Ni4AcCa in P6_3mc, #186, (10-10)-oriented surface, spin polarisation off
functional: DFT (r2SCAN)
work function φ: 2.61 eV

SrPd2Si2 in I4/mmm, (103) surface
functional: r2SCAN+rVV10
work function φ: 3.56 eV

ZnBeBa4P4 in I222, #23
functional: hybrid DFT (HSE06)
theoretical energy band gap: 1.16 eV

YRh2Ge2 in I4/mmm, (001) surface
functional: PET-MAD
transition-state energy for H2 dissociation (MLIP energies and geometries): 0.46 eV
dissociative adsorption energy of H2 with fragments on neighboring sites, relaxed and evaluated with a machine-learned potential: -0.46 eV